Simulation summary

HISS+SOC predicts that Sr$_{3}$Sb$_{2}$O$_{8}$ in R$\bar{3}$m, #166 (remark: doubtful) has a hole mass (harmonic mean over directions) of 1.534 m_e.

r2SCAN+D3(BJ)-ATM predicts that Cs4H4SeS3 in Cm has a mean electron mass of 0.41 m_e.

vdW-DF-cx gives CsOsF$_{6}$ in R$\bar{3}$, #148 a net moment of 0.38 μB/atom.

PET-MAD-S 1.6 (machine-learned potential) predicts that Ti2MoAlN2 in Imm2 (at 16 GPa) (remark: without LO-TO splitting) has a top optical phonon of 741 cm-1.

DFT (PBEsol) gives Cu$_{2}$HgIn$_{2}$Se$_{4}$S in Cm, #8 a shear modulus (Hill average) of 21.06 GPa, a Young's modulus (Hill average) of 56.75 GPa, a highest zone-centre vibration of the computed cell of 291.9 cm⁻¹, an energy of mixing from Cu2HgIn2S5 and Cu2HgIn2Se5 in the Cm structure of -0.641 meV/atom, a Poisson's ratio (Hill average) of 0.347 and a longitudinal speed of sound in a polycrystal of 3.808 km/s.

r2SCAN meta-GGA gives HfGeN$_{2}$O in I4mm, #107 (in the HfZrN$_{2}$O lattice) a mean distance to the nearest neighbour of 1.985 Å and a mean distance from the Ge site to its 5 nearest neighbours of 2.074 Å.

PET-OMat-S (machine-learned potential) predicts that MgBe2SeS2 in Cc has an energy of mixing from MgBe2Se3 and MgBe2S3 in the Cc structure of 2.952 meV/atom.

SG4 predicts that LuAlSi$_{2}$ in P$\bar{3}$m1, #164 (remark: doubtful) has a density of states within about 0.2 eV of the Fermi level of 0.275 states/eV per atom.

SOGGA gives TiRhZn in P4mm, #99 a volume of 14.1 Å³/atom.

PET-OMat-S+D3(BJ) (machine-learned potential) gives Li$_{2}$HfI$_{6}$ in R$\bar{3}$, #148 an elastic constant C44 of 8.15 GPa and a Poisson's ratio (Hill average) of 0.219.

r2SCAN meta-GGA gives ScZrSiGeAs$_{2}$ in Pmm2, #25 a density of states within about 0.4 eV of the Fermi level of 0.494 states/eV per atom, a highest zone-centre vibration of the computed cell of 280.6 cm⁻¹ and an energy of mixing from ScZrGe2As2 and ScZrSi2As2 in the P4mm structure of 4.448 meV/atom.

mBJ predicts that Cs$_{2}$PbSeSO$_{8}$ in R3m, #160 has a hole mass (harmonic mean over directions) of 3.304 m_e.